crystal; space group; functional; remark; result
ordered Mo₀.₅W₀.₅Si₂; No. 129; PBE; -; "isotropic shear modulus μ (Hill approximation) 182.8 GPa; polycrystalline Young's modulus (Hill) 425.9 GPa; C11 400.4 GPa; C12 118.6 GPa; C13 90.77 GPa; C33 508.7 GPa"
SeS; No. 5; MACE-MPA-0+D3(BJ) (machine-learned potential); doubtful: it relaxed to a cell whose proportions differ from the given one's by over 8%; "isotropic shear modulus μ (Hill approximation) 6.43 GPa; polycrystalline Young's modulus (Hill) 17.02 GPa; mixing enthalpy (reference states: Se and S, both in space group P3121) 42.01 meV atom⁻¹; Poisson's ratio ν_H in the Hill approximation 0.323; isotropic aggregate V_P 2.696 km s⁻¹; v_t (polycrystal) 1.379 km s⁻¹"